DFT results

According to DFT (r2SCAN), RbLi2ScSb2 in P-3m1 has a density of 3.95 g/cm³, an energy above competing phases of 33 meV/atom and a cohesive energy of 3.00 eV/atom.